First-principles data

[rev-vdW-DF2] the reaction HCOOH* → HCO* + OH* on Rh(211) precovered with 1.7 acac per nm², 1.78 nm² cell, acac: acetylacetonate (remark: this method missed its lab check on clean surfaces' barriers): activation barrier relative to the adsorbed reactant = 0.49 eV, reverse activation energy relative to the separately adsorbed products = 1.09 eV